Zn2Ni6Ge (P-62m), neutral nickel vacancy defect (VNi) (13-fold site), supercell of 27 atoms by r²SCAN -> mean outward shift of the defect site's first shell of neighbours -0.005 Å, largest shift of a host atom 0.075 Å
AlBNP (P3m1), (11-20) surface plane, d_slab = 7.9 Å by HSE -> electron affinity 3.0 eV
Ni2FePt2Si2 (C2/m) by r²SCAN -> mean distance from Ni to its 12 nearest neighbours 2.606 Å, mean distance from Fe to its 12 nearest neighbours 2.647 Å
Al5CuTi (R3m), neutral copper-on-aluminum antisite (CuAl) (site 1 of 5), 28-atom supercell, elemental reference states by MACE-MPA-0 (machine-learned potential) -> formation energy -0.1 eV
InHf3Ti12 (Imm2) by SCAN+rVV10 (remark: doubtful: it includes the strain energy of another functional's geometry) -> formation energy 0.0 eV/atom
Gd4Ca3O9 (R3), strontium substitutional on calcium (SrCa) (site 3 of 3), substituted fraction x = 1/6 by GGA-PBEsol -> substitution energy 0.2 eV
TaRuSi (P21/m), (010) surface, 7.4 Å film by r²SCAN -> mean distance to the nearest neighbour 2.437 Å, distance between the film's outermost nuclei 6.150 Å, shortest distance between two atoms 2.303 Å
Pt3Se4 (R-3m), neutral platinum vacancy defect (VPt) (next to 6 Se), supercell of 28 atoms by r2SCAN+rVV10 -> density of states within about 0.4 eV of the Fermi level 0.422 states/eV per atom